Simulation summary

Task: estimate the r²SCAN + SOC result for free holes in Ba3O12SrW2Zn2 [R3m, #160].
Answer: S (300 K, doping 1e+18 cm⁻³) 704 uV/K, S (300 K, doping 1e+19 cm⁻³) 506 uV/K, S (300 K, doping 1e+20 cm⁻³) 314 uV/K and S (300 K, doping 1e+21 cm⁻³) 138 uV/K

Q: What does r²SCAN + SOC give for free holes in Cu2O3Si [Cmc2_1, #36]?
A: The S (300 K, doping 1e+18 cm⁻³) is 636 uV/K, the S (300 K, doping 1e+19 cm⁻³) is 439 uV/K, the S (300 K, doping 1e+20 cm⁻³) is 251 uV/K and the S (300 K, doping 1e+21 cm⁻³) is 122 uV/K.

Q: What does HSE06 + SOC give for n-type conduction in zinc-blende magnesium selenide [F-43m, #216]?
A: The S (300 K, doping 1e+18 cm⁻³) is -293 uV/K, the S (300 K, doping 1e+19 cm⁻³) is -120 uV/K and the S (300 K, doping 1e+20 cm⁻³) is -31 uV/K.

Task: estimate the r²SCAN + SOC result for n-type conduction in B3InO9Sr3 [R-3, #148].
Answer: S (300 K, doping 1e+18 cm⁻³) -428 uV/K, S (300 K, doping 1e+19 cm⁻³) -235 uV/K, S (300 K, doping 1e+20 cm⁻³) -81 uV/K and S (300 K, doping 1e+21 cm⁻³) -17 uV/K

Task: estimate the r²SCAN + SOC result for free holes in Al2GeO5 [Cmcm, #63].
Answer: S (300 K, doping 1e+18 cm⁻³) 689 uV/K, S (300 K, doping 1e+19 cm⁻³) 492 uV/K, S (300 K, doping 1e+20 cm⁻³) 303 uV/K and S (300 K, doping 1e+21 cm⁻³) 164 uV/K

Task: estimate the HSE06 + SOC result for free holes in m-lanthanum orthovanadate.
Answer: S (300 K, doping 1e+18 cm⁻³) 658 uV/K, S (300 K, doping 1e+19 cm⁻³) 461 uV/K, S (300 K, doping 1e+20 cm⁻³) 269 uV/K and S (300 K, doping 1e+21 cm⁻³) 112 uV/K

Task: estimate the HSE06 + SOC result for free holes in B2Cu2S3Se [C2, #5].
Answer: S (300 K, doping 1e+18 cm⁻³) 454 uV/K, S (300 K, doping 1e+19 cm⁻³) 263 uV/K, S (300 K, doping 1e+20 cm⁻³) 119 uV/K and S (300 K, doping 1e+21 cm⁻³) 63 uV/K

Task: estimate the HSE06 + SOC result for n-type conduction in AgS3Ta [Cmcm, #63].
Answer: S (300 K, doping 1e+18 cm⁻³) -398 uV/K, S (300 K, doping 1e+19 cm⁻³) -208 uV/K, S (300 K, doping 1e+20 cm⁻³) -68 uV/K and S (300 K, doping 1e+21 cm⁻³) -28 uV/K

Q: What does HSE06 + SOC give for free holes in Ba4OSn2 [P2_1/m, #11]?
A: The S (300 K, doping 1e+18 cm⁻³) is -14 uV/K, the S (300 K, doping 1e+19 cm⁻³) is 1 uV/K, the S (300 K, doping 1e+20 cm⁻³) is 65 uV/K and the S (300 K, doping 1e+21 cm⁻³) is 9 uV/K.

Task: estimate the r²SCAN + SOC result for free holes in As2S2Se [R-3m, #166] (remark: The undoped crystal's own electrons and holes change the coefficient by 10 μV/K or more up to 10¹⁹ per cm³ at 900 K, and the second set's often at heavier doping and lower temperature too. Those values hang on the gap, and on giving electrons and holes the same relaxation time. r2SCAN usually makes a gap too narrow. HSE06 gives these bands a gap of 1.16 eV).
Answer: S (300 K, doping 1e+18 cm⁻³) 601 uV/K, S (300 K, doping 1e+19 cm⁻³) 403 uV/K, S (300 K, doping 1e+20 cm⁻³) 214 uV/K and S (300 K, doping 1e+21 cm⁻³) 82 uV/K

Task: estimate the r²SCAN + SOC result for free holes in GeSb2Se4 [R3m, #160] (remark: The undoped crystal's own electrons and holes change the coefficient by 10 μV/K or more up to 10¹⁹ per cm³ at 300 K, up to 10²⁰ at 600 K and up to 10²⁰ at 900 K, and the second set's often at heavier doping and lower temperature too. Those values, of which some even have their sign reversed, hang on the gap, and on giving electrons and holes the same relaxation time. r2SCAN usually makes a gap too narrow. HSE06 gives these bands a gap of 0.08 eV).
Answer: S (300 K, doping 1e+18 cm⁻³) 61 uV/K, S (300 K, doping 1e+19 cm⁻³) 157 uV/K, S (300 K, doping 1e+20 cm⁻³) 75 uV/K and S (300 K, doping 1e+21 cm⁻³) 26 uV/K

Q: What does HSE06 + SOC give for free holes in Ca5Ga2Sb6 [Pbam, #55]?
A: The S (300 K, doping 1e+18 cm⁻³) is 487 uV/K, the S (300 K, doping 1e+19 cm⁻³) is 300 uV/K, the S (300 K, doping 1e+20 cm⁻³) is 128 uV/K and the S (300 K, doping 1e+21 cm⁻³) is 7 uV/K.

Task: estimate the HSE06 + SOC result for holes in SrGaSbO [P63mc].
Answer: S (300 K, doping 1e+18 cm⁻³) 373 uV/K, S (300 K, doping 1e+19 cm⁻³) 189 uV/K and S (300 K, doping 1e+20 cm⁻³) 62 uV/K

Q: What does r²SCAN + SOC give for free holes in cubic perovskite barium metatitanate?
A: The S (300 K, doping 1e+18 cm⁻³) is 746 uV/K, the S (300 K, doping 1e+19 cm⁻³) is 548 uV/K, the S (300 K, doping 1e+20 cm⁻³) is 351 uV/K and the S (300 K, doping 1e+21 cm⁻³) is 167 uV/K.

Task: estimate the r²SCAN + SOC result for free holes in Cu2SSe2Sn [Cmc2_1, #36] (remark: The undoped crystal's own electrons and holes change the coefficient by 10 μV/K or more up to 10¹⁹ per cm³ at 300 K, up to 10²⁰ at 600 K and up to 10²⁰ at 900 K, and the second set's often at heavier doping and lower temperature too. Those values, of which some even have their sign reversed, hang on the gap, and on giving electrons and holes the same relaxation time. r2SCAN usually makes a gap too narrow. HSE06 gives these bands a gap of 0.43 eV).
Answer: S (300 K, doping 1e+18 cm⁻³) -67 uV/K, S (300 K, doping 1e+19 cm⁻³) 79 uV/K, S (300 K, doping 1e+20 cm⁻³) 171 uV/K and S (300 K, doping 1e+21 cm⁻³) 77 uV/K

Q: What does HSE06 + SOC give for n-type conduction in barium trisulfide (BaS3) [P2_12_12, #18]?
A: The S (300 K, doping 1e+18 cm⁻³) is -434 uV/K, the S (300 K, doping 1e+19 cm⁻³) is -241 uV/K, the S (300 K, doping 1e+20 cm⁻³) is -86 uV/K and the S (300 K, doping 1e+21 cm⁻³) is -28 uV/K.